Within r2SCAN meta-GGA, Cu3In2Ge (Amm2) is found to have a V/N of 16.6 Å3/atom. Within MS0, MoAu8 (I4/mmm) (remark: doubtful: it includes the strain energy of another functional's geometry) is found to have a heat of formation of 0.14 eV atom⁻¹. monoclinic Ba₂InSbP (P2₁/m) was studied in PBEsol+D3(BJ) (remark: doubtful: it includes the strain energy of another functional's geometry), where its heat of formation equals -0.78 eV atom⁻¹. Ag3AlS4 (I-42m) was studied in HSE06 hybrid DFT (remark: doubtful: the average over energy may be far from the value at the Fermi level itself, and can even change the other way), where its density of states within about 0.2 eV of the Fermi energy equals 0.612 states/eV per atom. monoclinic ScVTa₂O₈ (P2) (ε_biax = -3% in the (001) plane) was studied in PET-OMat-S (machine-learned potential), where its V/N equals 11.3 Å3/atom. Within HSE06 hybrid DFT, rhombohedral LiYTi₂O₆ (R3) (constrained to the LiScTi₂O₆ lattice) is found to have a computed minimum direct band gap of 4.949 eV. tetragonal LiAlS₂ (I4̄2d) was studied in PET-OMat-S (machine-learned potential), where its frequency of the lowest Γ-point optical mode (negative values denote imaginary frequencies) equals 134.2 cm-1. monoclinic Hf₆P₃Se₄S₂ (C2/m) was studied in r²SCAN+D3(BJ), where its V/N equals 21.3 Å3/atom.